Compound, Symmetry, System, Functional, Remark, Result
alpha-Al2O3, -, "O_i-La_Al pair, charge +1, spin 1/2, about C1 symmetry, nucleus: O with 3 Al at 1.84 to 1.95 Å and 1 La at 2.52 Å, 3.34 Å from the atom with the most spin", HSE06, -, ¹⁷O Fermi contact term -13.9 MHz; ¹⁷O dipolar hyperfine coupling T (A∥ = a_iso + 2T) -8.88 MHz; eQV_zz/h at the ¹⁷O nucleus 2.58 MHz; EFG asymmetry parameter η 0.89; Voronoi spin population of the atom 0.050 electrons; Ns↑ − Ns↓ in the atom's PAW sphere 0.002 electrons
non-crystalline In–Ga–Zn oxide with [In]:[Ga]:[Zn] = 1:4:1, -, "Ga atom (bonded to 4 O; 3.95 Å from the defect) at interstitial H (charge -1; as H on metal; nearest metals Zn at 1.7 Å, Zn at 1.7 Å, Ga at 2.6 Å, Ga at 3.1 Å and In at 3.3 Å)", HSE06 on r2SCAN geometries, such values missed their lab check; a learned potential made the glass; usually not the lowest form at this charge, ⁷¹Ga QCC (C_Q) -20.1 MHz
"*NH3 → *NH2 + *H on NH*-precovered Ru(10-15), 8.9 NH* nm⁻²", -, periodic surface cell of 1.35 square nanometres, harmonic transition-state theory on optB88-vdW//rev-vdW-DF2, the same calculation in rev-vdW-DF2 missed its lab check on clean surfaces' barriers, "log10(kf/s⁻¹) at 200 °C 1.8; log10(kf/s⁻¹) at 300 °C 4.0; log10(kf/s⁻¹) at 400 °C 5.5; log₁₀(k_−1/s⁻¹), reverse step, per site with θ = 1 for each reacting adsorbate, T = 300 °C 0.5; log10(reaction probability per collision from the gas) at 300 °C, site blocking by the layer ignored -5.8"
transition state in the aqueous oxidation of the Si-H bond of Si(GeH3)3-H (a cluster model of SiGe) by H2O2 with HF, -, "3 further explicit waters, etchant at 1 mol/L, its parts already together, one-step oxidation; at this point: Si-O forms, H-O forms, Si-H breaks, O-O breaks and 4 H transfers", B3LYP-D4/C-PCM, -, Si-H bond distance (bond to the leaving group) 1.539 Å; absolute value of the imaginary frequency 525 cm-1; bond-forming Si–O distance 1.883 Å; entering group–reaction centre–leaving group angle 63 deg
near-interface V_O–N defect in the o-Hf0.5Zr0.5O2(100)/a-Al2O3 stack, -, 0.0 angstroms inside the Al2O3 (amorphous) from interface 1, r2SCAN, one site in one model; a lower structure may be missing; includes a wider rearrangement of the stack; its depth differs with its charge; not checked against measurements, binding energy (positive if bound) relative to a free N atom (Fermi level at the VBM of orthorhombic Hf0.5Zr0.5O2) 3.50 eV
antipolar orthorhombic (Pbca) HfO2 co-doped with 3.12 cat.% Ba and 6.25 cat.% Ta, -, "unstressed, disorder represented by a single Hf29Ta2BaO64 quasirandom cell", r2SCAN+rVV10, not checked against measurements, energy above the polar orthorhombic phase (Pca2_1) -20.4 meV per formula unit
extra oxygen atom in an interstitial position near the boundary between Al2O3 (amorphous) and MoS2 (monolayer), -, "0.4 Å into the monolayer MoS2 from interface 1, bonded to 1 S at charge 0, bonded to 2 Al + 1 H at charge -2", TASK, one site in one model; includes a wider rearrangement of the stack; the defect moves or rebonds away from this site; not converged with the cell's size; its depth differs with its charge; the same calculation in HSE06 missed its lab check, U_eff (q = -1) -1.69 eV
reaction Al(acac)* → Al* + acac* on Al/Cu-terminated θ-CuAl2(101), -, acac: acetylacetonate, r2SCAN+rVV10//rev-vdW-DF2, this method puts whole depositions too far uphill, ΔE_rxn (species adsorbed separately) 0.12 eV
amorphous indium gallium oxide with an atomic In:Ga ratio of 3:1, -, "O atom (bonded to 2 In and 1 Ga; to 2 In and 2 Ga without the defect; 2.32 Å from the defect) at an O vacancy (charge +2; the missing O was bonded to 2 In and 2 Ga; nearest metals Ga at 2.2 Å, Ga at 2.3 Å, In at 2.3 Å, In at 2.4 Å and Ga at 3.6 Å)", HSE06 on r2SCAN geometries, such values missed their lab check; a learned potential made the glass, ¹⁷O C_Q 4.26 MHz
amorphous gallium zinc oxide with an atomic Ga:Zn ratio of 1:1, -, "Zn atom (bonded to 4 O; 2.85 Å from the defect) at interstitial H (charge -1; as H on metal; nearest metals Ga at 1.5 Å, Zn at 2.8 Å, Zn at 2.9 Å, Ga at 3.1 Å and Ga at 3.2 Å)", HSE06 on r2SCAN geometries, such values missed their lab check; a learned potential made the glass; usually not the lowest form at this charge, zinc-67 quadrupolar coupling C_Q -25.3 MHz
cubic OsAl, Pm-3m, Hf_Os, r2SCAN, -, q_Bader(Hf) 1.35 e; μ(Hf) 0 Bohr magnetons; V_rel 9.0 Å3; nearest Hf–Al separation 2.76 Å; nearest Hf–Os separation 2.91 Å
Si vacancy with added H near the interface of SiO2 on 4H-SiC(11-20), -, "interface 1, depth 2.3 Å on the 4H-SiC side", r2SCAN, one site in one model; one charge is only metastable; the same calculation in HSE06 missed its lab check, "trap energy ET − EV for the -2/-3 transition, with EV of 4H-SiC 2.66 eV"
clean Ta(110), -, "surface Ta atom (bonded to 10 Ta, and to N of the adsorbate; 0.3 Å above the adsorbate-free surface's top heavy atom; one of 2 alike) beside intact adsorbed SiMe2(NMe2)2, adsorption density 0.81 nm⁻²", RPBE ΔSCF on r2SCAN+rVV10 geometries, "its lab check passed, but had no case like this; at best metastable, as a reacted form is lower", "Ta 4f7/2 binding energy (referenced to the Fermi level, calibrated to one measured line) 22.21 eV; Ta 4f7/2 BE shift from the substrate signal 0.65 eV"
SiO2 in a low-density amorphous state, -, "reaction Si-O + H2 → Si-H + H-O of one molecule with one Si-O bond, product of attack on a representative 1.61 Å Si–O bond, attacked Si initially coordinated by 4 O, leaving O by 2 Si at 125° to that bond", r2SCAN+rVV10, the glass is a bond-switching model, partial charge of the attacked silicon from Bader analysis 3.11 e; AIM charge on the departing oxygen atom -1.47 e; net Bader charge on the reacting molecule's attacking H -0.65 e; transferred-H Bader charge 0.66 e
Cu, Fm-3m, "ordered Mg-for-Cu substitution (1 per 16 Cu sites), charge-neutral Cu15Mg supercell (Im-3m) under uniaxial tensile stress along [110]", r2SCAN, -, [001] lateral strain at a longitudinal tensile strain of 1% -0.9 %; [001] lateral strain at a longitudinal tensile strain of 2.5% -2.2 %; [001] lateral strain at a longitudinal tensile strain of 5% -4.6 %; [001] lateral strain at a longitudinal tensile strain of 6.2% -6.0 %; [001] lateral strain at a longitudinal tensile strain of 7% -6.8 %; [001] lateral strain at a longitudinal tensile strain of 7.5% -7.4 %
reactant complex of the gas-phase protolysis MoH2(EtCp)2 + HCl → MoH(EtCp)2Cl + H2, -, spin multiplicity 1, ωB97M-V//ωB97X-D3(BJ), not checked against measurements, ΔH(298 K) relative to separated reactants -35.1 kJ mol⁻¹
polar orthorhombic HfO2, Pca2_1, "V_O-Y_Hf pair, charge 0, spin 1/2, on the O site with 3 Hf at a mean 2.10 Å, about C1 symmetry, nucleus: O with 4 Hf at 2.04 to 2.25 Å, 5.46 Å from the atom with the most spin", HSE06, the electron may be partly the host's own, local p-channel spin population (PAW-sphere projection) 0.007 electrons
gaseous Ni(CH3CH(CH3)O)Cp, -, -, ωB97M-V//ωB97X-D3(BJ), -, spin multiplicity M of the ground electronic state 3
"first intermediate (INT1) of the Si(OH)3-Ge(SiH3)3 + OH⁻ reaction in water (Si–Ge bond cleavage, cluster model of SiGe)", -, "3 further explicit waters, etchant at 1 mol/L, associative path; at this point: adduct", ωB97M-V/SMD//B3LYP-D4, -, Si–Ge(leaving group) Wiberg bond index 0.59; net atomic charge of the silicon centre from intrinsic atomic orbitals 1.69 e; IAO charge q(Ge) of the leaving atom -0.43 e
paired Sc_Al and V_N at the 180° DW on (21-30) in wz-AlN, -, "IDB* domain wall, kink-to-kink distance 2½ cells, step carried by the kinks already present, charge +1, two-site defect at (0.333, 0.667, 0) and (-0.333, 0.333, 0) of the nonpolar parent unit cell, planar defect density of 1 per 123 Å² of wall", r2SCAN on r2SCAN+rVV10 geometries, "not checked against measurements; uncorrected for its images' field, which can attract the wall", "ΔE_barrier for the DW to pass the defect, overall, easier direction 1.864 eV; overall energy barrier for the domain wall to pass the defect, harder direction 1.921 eV"
gaseous MoO(Me-amd)2, -, "name: bis(N,N'-dimethylacetamidinato)oxomolybdenum", G0W0@ωB97X-D3(BJ)//ωB97X-D3(BJ), not checked against measurements, "binding energy of occupied level 7, counted from the highest, with levels of like energy grouped 11.3 eV; binding energy of occupied level 8, counted from the highest, with levels of like energy grouped 11.6 eV; binding energy of occupied level 9, counted from the highest, with levels of like energy grouped 11.7 eV; binding energy of occupied level 10, counted from the highest, with levels of like energy grouped 12.1 eV; binding energy of occupied level 11, counted from the highest, with levels of like energy grouped 12.3 eV; binding energy of occupied level 12, counted from the highest, with levels of like energy grouped 13.6 eV"
TaSi2, P6222, "Fe migration by the vacancy mechanism, on Ta's site, paired with a vacancy of Ta", PBEsol on r2SCAN geometries, the same calculation in r2SCAN missed its lab check; an upper bound; a lower path may be missing, activation energy of diffusion at a fixed vacancy concentration 5.21 eV
initially clean Mo(100) after adsorption of 10.1 Br atoms per nm², -, "reaction HBr(g) → Br(surface) + 1/2 H2(g), in-plane supercell area: 0.79 nm2", RPBE//r2SCAN+rVV10, r2SCAN+rVV10 missed its lab check; r2SCAN+rVV10's magnetism here may be an artefact, mean ΔE_rxn from zero up to this coverage -1.32 eV
aqueous cleavage of the Ge-O bond of Ge(GeH3)2(OH)-OGeH3 (a cluster model of germanium's native oxide) by H2O2 (keeping its O-O bond), -, "with 3 extra explicit water molecules and 1 M etchant, via an associative route", ωB97M-V/SMD//B3LYP-D4, this method missed its lab check, "ΔG‡ component at 25 °C from the electronic energy in vacuum -27.3 kJ mol⁻¹; continuum solvation contribution to ΔG‡ at 25 °C 66.1 kJ mol⁻¹; ΔZPVE term in ΔG‡ (25 °C) -8.3 kJ mol⁻¹; thermal enthalpy term in the activation free energy at 25 °C -3.6 kJ mol⁻¹; entropic component of the activation free energy (−TΔS, 25 °C) 63.7 kJ mol⁻¹"